First-principles data

Mg16Ti7SnO32 [C2] | r2SCANh | ΔEf -3.10 eV atom⁻¹
Mg2Si5N8 [Pmn21] | DFT-r2SCAN | ΔEf -1.18 eV atom⁻¹
NaCaPt2Ge [Cc] | DFT-r2SCAN | ΔEf -0.80 eV atom⁻¹
LaBiSe [P4/nmm] | r2SCAN+rVV10 | ΔEf -1.68 eV atom⁻¹
MgAl2Ge2 [P-3m1] | DFT-r2SCAN | ΔEf -0.13 eV atom⁻¹
CaPb(BO3)2 [R-3], non-spin-polarized | DFT-r2SCAN | ΔEf -2.35 eV atom⁻¹
Hf15RhSi16 [Cm] | DFT-r2SCAN | ΔEf -0.80 eV atom⁻¹
Hf2TiN3 [I4/mmm] | OFR2 | ΔEf -1.87 eV atom⁻¹